Q: What does HSE give for a Sb substitutional on Ge complexed with a vacancy on the Ge sublattice (SbGe–VGe) in rutile germanium(IV) oxide (remark: shallow levels aren't counted)?
A: The lowest stable charge is -3 e.

Task: estimate the HSE result for a Cu substitutional on Zn complexed with interstitial Li (Cu_Zn–Li_i) in wurtzite zinc monoxide (space group P63mc, no. 186).
Answer: transition level above valence band (+1/0) 1.63 eV and transition level below conduction band (+1/0) 0.90 eV

Q: What does r²SCAN with HSE06 band edges give for a Li substitutional on Ca (LiCa) in CaMgGe (calcium magnesium germanide) (space group Pnma, no. 62) (optimal growth conditions for forming the defect)?
A: The formation energy with Fermi level in mid gap is 0.05 eV.

Task: estimate the DD-RSH-CAM result for O on S's site in rock-salt MgS (space group Fm-3m) (remark: further charges may be stable).
Answer: transition level above valence band (+2/0) 0.64 eV, transition level below conduction band (+2/0) 3.82 eV, transition level above valence band (0/-2) 4.40 eV and transition level below conduction band (0/-2) 0.05 eV

Task: estimate the r²SCAN with HSE06 band edges result for Sc on Sb's site in Ca2ScSbO6 (space group P21/c) (in the growth that favours it most) (remark: further charges may be stable).
Answer: formation energy with Fermi level at valence band top (charge -1) 4.51 eV and formation energy with Fermi level at valence band top (charge -2) 6.01 eV

Q: What does HSE give for a S substitutional on O (SO) in Li2PtI6O18 (space group P3, no. 143) (Wyckoff position 3d (0.53, 0.39, 0.32))?
A: The transition level above valence band (+2/+1) is 1.58 eV, the transition level below conduction band (+2/+1) is 1.96 eV, the transition level above valence band (+1/0) is 1.73 eV and the transition level below conduction band (+1/0) is 1.81 eV.

Q: What does r²SCAN give for a (0001) slab of LaScGa2Al2 intermetallic (space group P-3m1, no. 164) (top layer La, then GaAl)?
A: The work function is 2.83 eV.

Q: What does r²SCAN give for the (100) surface of Ba3NF3 (space group P21/m) (ending in F over Ba, from the bulk band edges)?
A: The ionization potential is 2.31 eV.

Task: estimate the r²SCAN result for a (10-11) slab of D019 InTi3 (space group P63/mmc, no. 194) (top layer 2 Ti, then TiIn).
Answer: tensile surface stress averaged over directions 0.4 N/m

Task: estimate the r²SCAN with HSE06 band edges result for a Co substitutional on Sc (CoSc) in double perovskite ScSr2SbO6 (space group P21/c, no. 14) (remark: further charges may be stable).
Answer: unpaired electrons (charge 0) 4, unpaired electrons (charge -1) 3 and unpaired electrons (charge -2) 2

Task: estimate the r²SCAN with HSE06 band edges result for a vacancy on the O sublattice (VO) in KCa4B3O9 (space group Ama2, no. 40) (4b (0.25 0.03 0.59), allowed μi giving the lowest defect E_form) (remark: further charges may be stable).
Answer: formation energy with Fermi level in mid gap 0.67 eV

Q: What does HSE give for a (100) slab of InAl3As4 (indium aluminum arsenide) (space group P-43m, no. 215) (top layer In (out of InAl), then 2 As, from the bulk band edges)?
A: The electron affinity is 2.79 eV.

Task: estimate the r²SCAN with HSE06 band edges result for a N substitutional on O (NO) in fergusonite yttrium orthoniobate (space group C2/c, no. 15) (8f site at (0.25, 0.47, 0.2)).
Answer: unpaired electrons (charge +3) 0.00, unpaired electrons (charge +2) 1, unpaired electrons (charge +1) 0.00 and unpaired electrons (charge -1) 0.00

Q: What does HSE give for the (111) surface of BiNbO4 (space group C2/c) (ending in O over O and BiO2, from the bulk band edges)?
A: The ionization potential is 8.07 eV.

Q: What does r²SCAN with HSE06 band edges give for a N substitutional on S (NS) in Zn2OS (space group I-42d, no. 122)?
A: The transition level above valence band (+2/+1) is 0.55 eV, the transition level below conduction band (+2/+1) is 2.01 eV, the transition level above valence band (+1/0) is 0.62 eV, the transition level below conduction band (+1/0) is 1.94 eV, the transition level above valence band (0/-1) is 0.96 eV and the transition level below conduction band (0/-1) is 1.59 eV.

Q: What does r²SCAN give for the (001) surface of Ni3PtSi4 (space group Pm) (ending in Si over Ni, Ni, Si and Si)?
A: The work function is 4.54 eV.

Task: estimate the r²SCAN result for a random alloy of Ta2.25Ru0.75N5 (space group Cmcm, no. 63).
Answer: mixing energy 94.2 meV/atom, interaction parameter 1.340 eV per shared site, net spin moment 0.06 μB/atom, density 9.13 g/cm³ and volume above Vegard's law 0.4 %

Task: estimate the HSE result for a (100) slab of cubic perovskite strontium metagermanate (top layer a half-occupied layer of SrO, then GeO2, from the bulk band edges).
Answer: electron affinity 4.06 eV

Q: What does r²SCAN+rVV10 give for Cr2Se2ICl (space group Pmm2)?
A: The layer thickness between outermost nuclei is 5.71 Å, the layer spacing in the crystal is 7.97 Å and the shortest contact between layers is 3.86 Å.

Task: estimate the r²SCAN+rVV10 with HSE06 band edges result for a S-on-Cd antisite (SCd) in MgCd3S4 (magnesium cadmium sulfide) (space group P-43m, no. 215) (optimal growth conditions for forming the defect).
Answer: formation energy with Fermi level at valence band top (charge +3) 1.38 eV, formation energy with Fermi level at valence band top (charge +2) 1.06 eV, formation energy with Fermi level at valence band top (charge +1) 1.30 eV, formation energy with Fermi level at valence band top (charge 0) 2.23 eV, formation energy with Fermi level at valence band top (charge -1) 4.04 eV and formation energy with Fermi level at valence band top (charge -2) 6.27 eV

Q: What does r²SCAN with HSE06 band edges give for interstitial Zn (Zn_i) in ZnAl10O16 (zinc aluminum oxide) (space group R3m, no. 160) (remark: further charges may be stable)?
A: The transition level above valence band (+2/0) is 6.14 eV and the transition level below conduction band (+2/0) is 0.26 eV.

Task: estimate the r²SCAN result for a (101) slab of ScMn4Al8 intermetallic (space group I4/mmm, no. 139) (top layer ScMn2Al2, then Al).
Answer: work function 4.00 eV

Task: estimate the r²SCAN result for a (310) slab of skutterudite iridium triphosphide (space group Im-3, no. 204) (top layer P (out of 3 P), then 2 Ir).
Answer: work function 4.98 eV

Task: estimate the r²SCAN result for a (110) slab of IrSn2 intermetallic (space group Fm-3m, no. 225) (top layer IrSn2, then IrSn2).
Answer: work function 4.62 eV

Task: estimate the r²SCAN result for the (10-11) surface of TiTaC2 (space group R-3m) (ending in C over Ta and, on the other side, ending in Ti over C).
Answer: mean surface energy 3.50 J/m² and mean tensile surface stress averaged over directions 0.6 N/m

Task: estimate the r²SCAN+rVV10 result for a (11-23) slab of SrCa8Sb6 (strontium calcium antimonide) (space group R-3, no. 148) (top layer 3 Ca, then 3 Sb).
Answer: outer atoms move out from slab middle (Ca) -0.10 Å

Q: What does r²SCAN give for the (111) surface of Ni7Ir (space group Fm-3m) (ending in 4 Ni over Ni3Ir and, on the other side, ending in Ni3Ir over 4 Ni)?
A: The mean surface energy is 2.10 J/m² and the mean tensile surface stress averaged over directions is 2.4 N/m.

Q: What does r²SCAN give for the (110) surface of Sc3Ir4Zn (space group P4/mmm) (ending in Sc3Ir4Zn over Sc3Ir4Zn)?
A: The tensile surface stress averaged over directions is 3.0 N/m.

Q: What does HSE give for the (110) surface of SrPdO3 (space group C2221) (ending in Sr over O, from the bulk band edges)?
A: The ionization potential is 6.00 eV.

Task: estimate the r²SCAN+rVV10 with HSE06 band edges result for a Cu-on-Zn antisite (CuZn) in SnZnCuAgSe4 (space group I-4, no. 82).
Answer: unpaired electrons (charge 0) 1 and unpaired electrons (charge -1) 0.00

Task: estimate the r²SCAN result for a (010) slab of La-4310 (space group Cmce, no. 64) (top layer O, then La).
Answer: moment within spheres of topmost atoms (Ni) 1.27 μB

Q: What does r²SCAN with HSE06 band edges give for a N substitutional on S (NS) in TbSF (space group P4/nmm, no. 129) (optimal growth conditions for forming the defect)?
A: The formation energy with Fermi level in mid gap is 2.22 eV.